Simulation summary

Calculations on GaCdZr6 [Pm-3, cubic] with DFT (r2SCAN) yield an electron-phonon coupling constant λ of 0.209 and an electrons' mean free path at 300 K of 10.10 nm.

With DFT (r2SCAN), we obtain for Ga2In2Ba [I4/mmm, tetragonal] (+1.2% equibiaxial strain in (110)) a density of states within about 0.2 eV of the Fermi level of 0.228 states/eV per atom, an energy relative to the unstrained cell of 2.270 meV/atom and a mean in-plane stress, positive in tension of 1.098 GPa.

Calculations on ZnIrBa2N [P4/mmm, tetragonal] (uniaxial [110] strain of -2%) with MACE-MPA-0 (machine-learned potential) (remark: without LO-TO splitting) yield a top optical phonon of 450 cm⁻¹.

Calculations on LuY3Sb2Te2 [Cm, monoclinic] with r²SCAN+D3(BJ)-ATM yield a volume of 28.8 Å³ per atom.